crystal & space group & case & method & remark & result \\
\hline
3C-silicon carbide & - & oxygen-for-carbon substitution, defect charge +1, spin magnetic moment 1 μ_B & r²SCAN + T-matrix & not checked against measurements; the defect's scattering is probably a little low; a weak resonance can come from the cell's size; leaves out scattering by the defect's spin or reorientation & resonant frequency of phonon–defect scattering 4.5 THz \\
cubic indium arsenide (InAs) & F4̄3m & cleavage on the (110) plane, cleaved between atomic layers 2.16 Å apart, each surface terminated by both In and As & r2SCAN meta-GGA & - & unrelaxed separation energy at an opening displacement of 0.15 Å 0.048 J/m²; unrelaxed separation energy at an opening displacement of 0.3 Å 0.168 J/m²; unrelaxed separation energy at an opening displacement of 0.45 Å 0.330 J/m²; unrelaxed separation energy at an opening displacement of 0.6 Å 0.510 J/m²; unrelaxed separation energy at an opening displacement of 0.65 Å 0.571 J/m²; unrelaxed separation energy at an opening displacement of 0.8 Å 0.755 J/m² \\
substrate-free Hf₀.₅Zr₀.₅O₂ film with a thickness of 5 cation layers, cut parallel to the (111) plane of the polar Pca21 crystal & - & polar axis c, Hf and Zr in alternate planes, at -1.5% biaxial strain, with 1 × (OH⁻ added on the positive face and H⁺ added on the negative face) per 44 Å² cell & r²SCAN+rVV10 & not checked against measurements & mean distance from OH to its 2 neighboring cations at the surface with positive polarization charge 2.24 angstrom; mean atoms-in-molecules (AIM) charge of OH shared by 2 cations on the positively poled face -0.69 e \\
H adlayer on the Pt(111) surface & - & slab cell with a surface area of 1.29 nm² & harmonic free energies on rev-vdW-DF2 & rough, and ignores reactions & θ_eq(200 °C, 10 Pa H₂) 0.8 per nm²; θ_eq(300 °C, 10 Pa H₂) 0.0 per nm²; θ_eq(400 °C, 10 Pa H₂) 0.0 per nm² \\